Simulation summary

Cr at the symmetric [11̄00] tilt grain boundary with (112̄4) boundary plane in hcp Ru (substituting on the most open Ru site, one solute atom per 0.65 nm²) was studied in r2SCAN (remark: this method missed its lab check), where its segregation energy from a substitutional site in bulk Ru (negative if bound) equals -0.11 eV.